Computed values

formula  case  theory  ambipolar mobility [cm²/(V s)]
zinc-blende Sn₀.₅Si₀.₅  carriers: both  PBEsol, with HSE06's band energies  1106